Calculated properties

TaVSn₄S₂Se₁₀, freestanding sheet by PBEsol (remark: doubtful: it includes the strain energy of another functional's geometry) → mixing energy relative to isostructural VSn₂SSe₅ and TaSn₂SSe₅ sheets -0.589 meV/atom